First-principles data

Re₂HfS₃Se₃, free-standing 2D crystal by DFT (PBEsol) (remark: doubtful: the cell and its end members may not have kept one structure) -> ΔE_mix vs. isostructural 2D HfSSe and 2D ReSSe -219.8 meV per atom